First-principles data

| Crystal | Method | Remark | Result |
|---|---|---|---|
| single Ta adatom on a free-standing h-BN monolayer containing a single N vacancy | r²SCAN+rVV10 | this method missed its lab check | transition-state energy for penetration relative to the free atom -2.82 eV; saddle-point energy for Ta permeation through the sheet, relative to bulk Ta 5.48 eV; transition-state energy for passing through the sheet, relative to an adatom on the pristine sheet -2.02 eV |
| one Cl atom on unsupported pristine monolayer WS2 in the 1H phase | rev-vdW-DF2 on r²SCAN+rVV10 geometries | r2SCAN+rVV10 missed the one such barrier measured; partly strain, at r2SCAN+rVV10's lattice constant | transition-state energy for permeation relative to the free atom 7.22 eV; energy relative to ½ Cl2 (at the transition state for passing through) 8.63 eV |